{"formula": "O-covered Ru(0001) at a coverage of 4.0 O atoms/nm², starting from the clean surface", "case": "surface area of 0.76 nm² per cell", "xc": "r2SCAN+rVV10", "remark": "this method missed its lab check on level shifts", "surface work function [eV]": 5.28, "modification-induced work function change, ΔΦ [eV]": 0.20}
{"formula": "InGaZnO₄ (amorphous)", "case": "Zn atom (neighbours O at 1.92, 1.94, 1.97 and 2.01 Å; nearest metal Zn at 2.72 Å), defect-free, melt-quenched sample 3", "xc": "HSE06 ΔSCF on r2SCAN geometries", "remark": "not checked against measurements; a learned potential made the glass", "ΔE_B(Zn 2p) with respect to the pristine-film Zn average [eV]": 0.22}
{"formula": "Si₄O₅N₂/Si(001) stack", "case": "Si atom (bonded to 2 O at 1.62 to 1.63 Å, 1 N at 1.72 Å and 1 S at 2.12 Å; bonded to the added S; 5.2 Å into the amorphous Si4O5N2 from the interface) at an N dangling bond (backed by two Si) with S in place of the N (charge 0; 4.8 Å into the amorphous Si4O5N2 from the interface) in a stack", "xc": "PBEsol ΔSCF on HSE06 geometries", "remark": "atoms' shifts narrowly missed their lab check; one small model of the interface; the frozen core made Si's shifts 12% too large in test molecules; includes this model's interface dipole", "binding-energy shift of the Si 2p photoemission line from its mean position in the defect-free Si interior [eV]": 3.08, "Si 2p initial-state shift with respect to the average binding energy in the interior of the silicon without the defect [eV]": 1.45, "final-state relaxation part of the Si 2p chemical shift vs. the average line inside defect-free silicon [eV]": 1.63}
{"formula": "H interstitial in amorphous Ga₂O₃", "case": "sample #1, 180 atoms", "xc": "HSE06 (relaxed in HSE06) + transition-state theory with r2SCAN prefactors", "remark": "a learned potential made the glass; the activation energy is too high, to judge by measurements", "Arrhenius activation energy of the defect diffusivity (q = +1, 100–400 °C) [eV]": 1.45, "log10 D_0 (cm²/s), q = +1, 100–400 °C": -0.2}